Computed values

[r2SCAN+rVV10 shifted to the HSE06 gap] C13H18BF4NO2 (space group P21): lowest photon energy with direct absorption coefficient α_dir ≥ 1 μm⁻¹ = 5.40 eV, calculated offset of the absorption onset above the band gap = 0.03 eV, lowest photon energy with direct absorption coefficient α_dir ≥ 10 μm⁻¹ = 5.53 eV, α_dir(589 nm) = 0.00 per μm, ideal solar cell efficiency η (thickness L = 0.5 μm, direct absorption) = 0.0 %
[r2SCAN+rVV10] AlPSe4 (space group C2/c): bulk modulus divided by modulus of rigidity = 1.96, longitudinal sound velocity = 2.57 km/s, transverse sound velocity = 1.41 km/s, vm = 1.58 km/s, Debye temperature (ΘD) = 154 K, minimum lattice thermal conductivity = 0.33 W/(m·K)